- Cs2SeS (P21/c, monoclinic): r2SCAN+rVV10 shifted to the HSE06 gap direct optical absorption onset E_onset at 1 μm⁻¹ 2.97 eV, calculated offset of the absorption onset above the band gap 0.19 eV, direct optical absorption onset E_onset at 10 μm⁻¹ 3.16 eV, absorption coefficient at 589 nm from direct transitions 0.00 per μm, ideal solar cell efficiency for a 0.5 μm thick absorber with direct absorption only 4.7 %
- Sr2SiF8 (C2/m, monoclinic): r2SCAN shifted to the HSE06 gap direct optical absorption onset E_onset at 1 μm⁻¹ 9.19 eV, calculated offset of the absorption onset above the band gap 0.26 eV, direct optical absorption onset E_onset at 10 μm⁻¹ 10.88 eV, absorption coefficient at 589 nm from direct transitions 0.00 per μm, ideal solar cell efficiency for a 0.5 μm thick absorber with direct absorption only 0.0 %
- Rb2XeF8 (Imm2, orthorhombic): r2SCAN shifted to the HSE06 gap direct optical absorption onset E_onset at 1 μm⁻¹ 4.53 eV, calculated offset of the absorption onset above the band gap 0.12 eV, direct optical absorption onset E_onset at 10 μm⁻¹ 4.53 eV, absorption coefficient at 589 nm from direct transitions 0.00 per μm, ideal solar cell efficiency for a 0.5 μm thick absorber with direct absorption only 0.0 %
- HeSiO2 (R-3c): r2SCAN shifted to the HSE06 gap direct optical absorption onset E_onset at 1 μm⁻¹ 9.55 eV, calculated offset of the absorption onset above the band gap 0.74 eV, direct optical absorption onset E_onset at 10 μm⁻¹ 10.35 eV, absorption coefficient at 589 nm from direct transitions 0.00 per μm, ideal solar cell efficiency for a 0.5 μm thick absorber with direct absorption only 0.0 %
- Cr2ZrO8 (Pmn21, orthorhombic): r2SCAN shifted to the HSE06 gap direct optical absorption onset E_onset at 1 μm⁻¹ 3.73 eV, calculated offset of the absorption onset above the band gap 0.13 eV, direct optical absorption onset E_onset at 10 μm⁻¹ 3.86 eV, absorption coefficient at 589 nm from direct transitions 0.00 per μm, ideal solar cell efficiency for a 0.5 μm thick absorber with direct absorption only 0.5 %
- In2MoSbO8 (Cmmm, orthorhombic): r2SCAN+U shifted to the HSE06 gap direct optical absorption onset E_onset at 1 μm⁻¹ 3.30 eV, calculated offset of the absorption onset above the band gap 0.63 eV, direct optical absorption onset E_onset at 10 μm⁻¹ 3.57 eV, absorption coefficient at 589 nm from direct transitions 0.00 per μm, ideal solar cell efficiency for a 0.5 μm thick absorber with direct absorption only 2.7 %
- Na6U2Mo4O21 (P-1, triclinic): r2SCAN shifted to the HSE06 gap + spin-orbit coupling direct optical absorption onset E_onset at 1 μm⁻¹ 3.74 eV, calculated offset of the absorption onset above the band gap 0.01 eV, direct optical absorption onset E_onset at 10 μm⁻¹ 4.28 eV, absorption coefficient at 589 nm from direct transitions 0.00 per μm, ideal solar cell efficiency for a 0.5 μm thick absorber with direct absorption only 0.4 %
- K6OI2Cl2 (C2/m, monoclinic): r2SCAN+rVV10 shifted to the HSE06 gap direct optical absorption onset E_onset at 1 μm⁻¹ 3.13 eV, calculated offset of the absorption onset above the band gap 0.12 eV, direct optical absorption onset E_onset at 10 μm⁻¹ 4.93 eV, absorption coefficient at 589 nm from direct transitions 0.00 per μm, ideal solar cell efficiency for a 0.5 μm thick absorber with direct absorption only 3.0 %
- NaTlNiF6 (P-31c): r2SCAN+U shifted to the HSE06 gap direct optical absorption onset E_onset at 1 μm⁻¹ 4.25 eV, calculated offset of the absorption onset above the band gap 0.50 eV, direct optical absorption onset E_onset at 10 μm⁻¹ 4.91 eV, absorption coefficient at 589 nm from direct transitions 0.00 per μm, ideal solar cell efficiency for a 0.5 μm thick absorber with direct absorption only 0.0 %
- C18H14Cl2N2Pd (C2/c, monoclinic): r2SCAN+rVV10 shifted to the HSE06 gap direct optical absorption onset E_onset at 1 μm⁻¹ 3.74 eV, calculated offset of the absorption onset above the band gap 0.15 eV, direct optical absorption onset E_onset at 10 μm⁻¹ 3.98 eV, absorption coefficient at 589 nm from direct transitions 0.00 per μm, ideal solar cell efficiency for a 0.5 μm thick absorber with direct absorption only 0.5 %
- calcium pyrovanadate (P-1, triclinic): r2SCAN shifted to the HSE06 gap direct optical absorption onset E_onset at 1 μm⁻¹ 4.67 eV, calculated offset of the absorption onset above the band gap 0.11 eV, direct optical absorption onset E_onset at 10 μm⁻¹ 4.90 eV, absorption coefficient at 589 nm from direct transitions 0.00 per μm, ideal solar cell efficiency for a 0.5 μm thick absorber with direct absorption only 0.0 %
- MnInAlF6 (P312, trigonal): r2SCAN+U shifted to the HSE06 gap direct optical absorption onset E_onset at 1 μm⁻¹ 5.08 eV, calculated offset of the absorption onset above the band gap 0.24 eV, direct optical absorption onset E_onset at 10 μm⁻¹ 5.17 eV, absorption coefficient at 589 nm from direct transitions 0.00 per μm, ideal solar cell efficiency for a 0.5 μm thick absorber with direct absorption only 0.0 %
- Na2Cd3Si3O10 (C2/c, monoclinic): r2SCAN shifted to the HSE06 gap direct optical absorption onset E_onset at 1 μm⁻¹ 4.95 eV, calculated offset of the absorption onset above the band gap 0.70 eV, direct optical absorption onset E_onset at 10 μm⁻¹ 5.90 eV, absorption coefficient at 589 nm from direct transitions 0.00 per μm, ideal solar cell efficiency for a 0.5 μm thick absorber with direct absorption only 0.0 %
- Sr(PF6)Cl (R3m, rhombohedral): r2SCAN shifted to the HSE06 gap direct optical absorption onset E_onset at 1 μm⁻¹ 7.66 eV, calculated offset of the absorption onset above the band gap 0.67 eV, direct optical absorption onset E_onset at 10 μm⁻¹ 8.26 eV, absorption coefficient at 589 nm from direct transitions 0.00 per μm, ideal solar cell efficiency for a 0.5 μm thick absorber with direct absorption only 0.0 %
- CsFeSbF6 (P1, triclinic): r2SCAN+U shifted to the HSE06 gap direct optical absorption onset E_onset at 1 μm⁻¹ 5.60 eV, calculated offset of the absorption onset above the band gap 1.54 eV, direct optical absorption onset E_onset at 10 μm⁻¹ 5.71 eV, absorption coefficient at 589 nm from direct transitions 0.00 per μm, ideal solar cell efficiency for a 0.5 μm thick absorber with direct absorption only 0.0 %
- NaCdAlF6 (Pnma, orthorhombic): r2SCAN shifted to the HSE06 gap direct optical absorption onset E_onset at 1 μm⁻¹ 7.40 eV, calculated offset of the absorption onset above the band gap 0.28 eV, direct optical absorption onset E_onset at 10 μm⁻¹ 7.94 eV, absorption coefficient at 589 nm from direct transitions 0.00 per μm, ideal solar cell efficiency for a 0.5 μm thick absorber with direct absorption only 0.0 %